We ran DFT-PBE on hexagonal BHg3V5 (P6_3/mcm, no. 193) and found that its a is 8.169 angstrom and its unit-cell parameter c is 4.841 angstrom.